Calculated properties

crystal & symmetry & method & result \\
\hline
K$_3$Pu$_2$VS$_6$ & C2/m & r²SCAN & magnetization 0.47 T; spin polarisation at the Fermi level 100 % \\
GdY$_3$Fe$_4$O$_{12}$ & Pm & r2SCAN+U & magnetization 0.36 T \\
KIn$_2$TiBr$_6$ & P$\bar{1}$ & r2SCAN+U+rVV10 & magnetization 0.035 T \\
RbSrPu$_2$I$_8$ & P2/m & r2SCAN+U & magnetization 0.22 T; spin polarisation at the Fermi level 100 % \\
SrAg$_3$Mn$_4$O$_{12}$ & Im$\bar{3}$ & r2SCAN+U & magnetization 0.81 T; spin polarisation at the Fermi level 32 % \\
GdPdSbO$_6$ & P312 & r²SCAN & magnetization 0.70 T \\
delafossite KCeS$_2$ & - & r2SCAN+rVV10 & magnetization 0.10 T \\
Ce$_4$PaO$_{10}$ & I4/m & r²SCAN & magnetization 0.058 T; spin polarisation at the Fermi level 100 % \\
V5Cr6Al & Immm & r²SCAN & magnetization 0.51 T; spin polarisation at the Fermi level -63 % \\
AgMnSnTe$_3$ & P2$_1$/m & r2SCAN+rVV10 & magnetization 0.29 T; spin polarisation at the Fermi level 53 % \\
Co2NiAl & I-4m2 & r²SCAN & magnetization 0.99 T; spin polarisation at the Fermi level -58 % \\
Cr$_2$Pt$_6$B & Fm$\bar{3}$m & r²SCAN & magnetization 0.67 T; spin polarisation at the Fermi level 61 % \\
AgCuCr4Se8 & F-43m & r²SCAN & magnetization 0.43 T; spin polarisation at the Fermi level 49 % \\
Fr$_3$KCd$_2$F$_9$ & P$\bar{3}$m1 & r²SCAN & magnetization 0.039 T; spin polarisation at the Fermi level -100 % \\
Ni3RuRh3 & P63/m & r²SCAN & magnetization 0.42 T; spin polarisation at the Fermi level -8 % \\
Ni$_3$InTe$_2$ & I4/mmm & r²SCAN & magnetization 0.094 T; spin polarisation at the Fermi level 0.0 % \\
Ta3V3Pt2 & Pmm2 & r²SCAN & magnetization 0.053 T; spin polarisation at the Fermi level 17 % \\
ordered Ba$_{0.5}$Ca$_{1.5}$Ni & C2/m & r2SCAN+rVV10 & magnetization 0.012 T; spin polarisation at the Fermi level -1 % \\
KCr(CO$_3$)$_2$ & R$\bar{3}$ & r2SCAN+U & magnetization 0.29 T \\
UAg$_2$Cs$_2$Te$_4$ & C2/m, #12 & r2SCAN+rVV10 & magnetization 0.074 T \\
La$_5$Sn$_2$O$_{12}$ & C2/m & r²SCAN & magnetization 0.039 T; spin polarisation at the Fermi level -97 % \\
PbCePuO2 & I4mm & r²SCAN & magnetization 0.60 T; spin polarisation at the Fermi level 84 % \\
Na$_2$RuTeO$_6$ & R3 & r²SCAN & magnetization 0.18 T \\
NiTi$_2$O$_2$(PO$_4$)$_2$ & P2$_1$/c & r2SCAN+U & magnetization 0.13 T \\
Zr$_5$Al$_3$S & P6$_3$/mcm & r²SCAN & magnetization 0.015 T; spin polarisation at the Fermi level 4 % \\
Ba4PdBi & C2/c & r²SCAN & magnetization 0.017 T; spin polarisation at the Fermi level 1 % \\
Mg$_2$Ru$_5$AlB$_2$ & P4/mbm & r²SCAN & magnetization 0.27 T; spin polarisation at the Fermi level -31 % \\
Na$_2$PuF$_6$ & Immm & r²SCAN & magnetization 0.38 T \\
Pd2Pt9Ag & P4/mmm & r²SCAN & magnetization 0.080 T; spin polarisation at the Fermi level -18 % \\
Mn$_5$Co$_6$Sb & Immm & r²SCAN & magnetization 1.77 T; spin polarisation at the Fermi level 100 % \\
InCrCl$_3$ & Pm$\bar{3}$m & r2SCAN+U & magnetization 0.38 T; spin polarisation at the Fermi level 100 % \\
Co$_{14}$IrPt & P4/mmm & r²SCAN & magnetization 1.77 T; spin polarisation at the Fermi level -61 % \\